Calculated properties

Within r2SCAN+rVV10, the reaction [C7H5O]* + Hf(NMe2)4 → NMe2* + [C7H5O]Hf(NMe2)3* (Hf(NMe2)4 = tetrakis(dimethylamido)hafnium) at a full inhibitor layer of benzaldehyde (bound by benzaldehyde → C7H5O* + ½ H2; 2.5 per nm²), less one molecule per cell, on Ru (0001), bare (A = 1.57 nm² per cell) (remark: not checked against measurements) is found to have an energy change of reaction from isolated reactants to adsorbed products of -1.99 eV. Within rev-vdW-DF2//r2SCAN+rVV10, the etch step *MoCl2 + *Cl → MoCl3(g) (the Mo is an adatom, and takes Cl from the terrace) on Cl-covered Mo(110) (0.9 Cl atoms per nm² on the terrace) (surface area of 1.12 nm² per cell) (remark: not checked against measurements; other bonds change too) is found to have an energy change of the surface reaction up to the adsorbed products, without desorption of 0.62 eV.